Calculated properties

In<sub>2</sub>Ga<sub>2</sub>S<sub>3</sub>Se (R3m) / HISS / calculated band gap: 2.08 eV
Cd2ZnSe3 (Cm) / DFT (r2SCAN) / length of lattice vector a: 7.299 angstrom / b lattice parameter: 4.217 angstrom / unit cell dimension c: 10.43 angstrom / theoretical density: 5.455 g/cm³ / mean nearest-neighbour (NN) spacing: 2.552 angstrom / mean interatomic distance between zinc and its 4 nearest neighbouring atoms: 2.514 angstrom
alpha-VIr (Cmmm), +1.2% uniaxial strain along [010] / hybrid DFT (HSE06) (remark: without LO-TO splitting) / highest-frequency Γ mode without LO–TO splitting: 392 cm⁻¹
Zn<sub>3</sub>In (P6<sub>3</sub>/mmc) / PBEsol+SOC / calculated band gap: 0.00 eV